DFT results

scalar-relativistic ωB97M-V gives the isolated neutral Zn–Pd diatomic system (lowest potential curve found, separated-atom asymptote set to zero) (remark: not checked against measurements) an interaction energy (0.7 Å apart) of 616.9 eV, an interaction energy (0.8 Å apart) of 370.9 eV, an interaction energy (0.9 Å apart) of 231.9 eV, an interaction energy (1 Å apart) of 147.3 eV, an interaction energy (1.1 Å apart) of 94.20 eV and an interaction energy (1.2 Å apart) of 60.15 eV.
LAK + Boltzmann transport with a constant mean free path predicts that CaAu2 [Imma] (r2SCAN structure, axes a < b < c) (remark: the same calculation in r2SCAN missed its lab check) has an ordinary weak-field Hall coefficient at 295 K (negative if electron-like) (field along a) of -4.55 ×10⁻¹⁰ m³/C, an ordinary weak-field Hall coefficient at 295 K (negative if electron-like) (field along b) of -2.23 ×10⁻¹⁰ m³/C, an ordinary weak-field Hall coefficient at 295 K (negative if electron-like) (field along c) of -3.66 ×10⁻¹⁰ m³/C and an ordinary weak-field Hall coefficient at 295 K (negative if electron-like) (averaged over directions) of -3.48 ×10⁻¹⁰ m³/C.